ordered Na0.5Li1.5AuIn (P-4m2), wavelength: 633, thickness: 10; PBEsol; yellowness (b*): 58; CIELAB chroma C*_ab: 58; fraction of incident solar radiation absorbed by a flat surface: 23 %; VLT of a 10 nm film: 66 %; photon-energy span of the hyperbolic band: 0.00 eV
Li2Mg2In (R3m), wavelength: 300, thickness: 10; PBEsol; yellowness (b*): -2; CIELAB chroma C*_ab: 3; fraction of incident solar radiation absorbed by a flat surface: 28 %; T_vis (daylight, 10 nm thick film): 15 %; photon-energy span of the hyperbolic band: 0.00 eV; difference in reflectivity between polarization directions at a wavelength of 300 nm: 3 points
Li3MgPt2Ge2 (R3m), wavelength: 633, thickness: 10; PBEsol; yellowness (b*): 41; CIELAB chroma C*_ab: 48; fraction of incident solar radiation absorbed by a flat surface: 30 %; T_vis (daylight, 10 nm thick film): 75 %; photon-energy span of the hyperbolic band: 0.00 eV; difference in reflectivity between polarization directions at a wavelength of 633 nm: 1 points
layered LiTiO2 (R-3m), wavelength: 633, thickness: 10; PBEsol; yellowness (b*): 54; CIELAB chroma C*_ab: 59; fraction of incident solar radiation absorbed by a flat surface: 52 %; T_vis (daylight, 10 nm thick film): 96 %; photon-energy span of the hyperbolic band: 1.60 eV; difference in reflectivity between polarization directions at a wavelength of 633 nm: 64 points